H2 on an initially clean (110) surface of GaAs (coverage 0.74 per nm², intact) was studied in r²SCAN+rVV10, where its closest nonbonded contact between adsorbate H and surface Ga equals 2.75 angstrom and its largest change in H–H bond distance upon adsorption equals 0.006 angstrom.